With rVV10, we obtain for Ti₅S₂Se₆Te₂ in P3m1 (ε_biax = +1% in the (0001) plane) a lowest optical phonon at the zone centre (negative if imaginary) of 15.44 cm⁻¹.
With MACE-MPA-0 (machine-learned potential), we obtain for Pt3Zn5 in Cmmm a lowest optical phonon at the zone centre (negative if imaginary) of 53.20 cm⁻¹.
Calculations on Ga₂BAs₃ in Imm2 (at the lattice parameters of Ga₂BP₃) with PBEsol yield a lowest optical phonon at the zone centre (negative if imaginary) of 53.94 cm⁻¹.
Calculations on ZrRh₂Li in P4/mmm (applied [110]–[001] shear of +2.4%) with MACE-MPA-0 (machine-learned potential) yield a lowest optical phonon at the zone centre (negative if imaginary) of 108.9 cm⁻¹.
Calculations on Ag₂SnTe₃ in Imm2 with PBEsol (remark: metallic, and in good metals electrons carry most of the heat; the lattice part leaves out scattering by electrons, so may be too high) yield a lowest optical phonon at the zone centre (negative if imaginary) of 23.53 cm⁻¹, a mean lattice thermal conductivity at 300 K of 1.589 W/(m K) and a mean lattice thermal conductivity at 300 K with a single isotope of each element of 1.596 W/(m K).
With PBEsol, we obtain for HfTiMnNi in P4mm a lowest optical phonon at the zone centre (negative if imaginary) of 111.3 cm⁻¹.
Calculations on Ta2Fe2Ir3Rh in Fmmm with PBEsol yield a lowest optical phonon at the zone centre (negative if imaginary) of 74.27 cm⁻¹.
Calculations on CuGeSbTe in R3m (at the lattice parameters of CuGeAsTe) with r2SCAN yield a lowest optical phonon at the zone centre (negative if imaginary) of 32.81 cm⁻¹.